Computed values

At the the mean of r2SCAN and BEEF-vdW level, oxygen chemisorbed on a one-atom-thick rhodium overlayer on iridium on the (111) face of silver at +2 percent strain (remark: may be unconverged) shows a change in surface work function upon adsorption of 1/4 ML of 0.31 eV. According to r2SCAN (VASP, four layers), O* on the Os(0001)-supported Co monolayer with -3% applied strain (remark: may be unconverged) has a change in surface work function upon adsorption of 1/4 ML of 0.55 eV. At the r2SCAN (our DFT code) level, O-covered Rh(111) under a strain of +3% (remark: may be unconverged) shows a change in surface work function upon adsorption of 1/4 ML of 0.36 eV. According to r2SCAN (our DFT code), oxygen on Hf(0001) (remark: may be unconverged) has a change in surface work function upon adsorption of 1/4 ML of -0.18 eV. According to the mean of r2SCAN and BEEF-vdW, an oxygen adlayer on W(110) (remark: may be unconverged) has a change in surface work function upon adsorption of 1/4 ML of -0.03 eV. According to r2SCAN (our DFT code, free layers: 2, k points: 12, layers: 4), O-covered Be(0001) under a strain of -2.8% (remark: may be unconverged) has a change in surface work function upon adsorption of 1/4 ML of 0.26 eV. At the r2SCAN (our DFT code) level, oxygen on Re(0001) at +6.5% strain (remark: may be unconverged) shows a change in surface work function upon adsorption of 1/4 ML of -0.13 eV.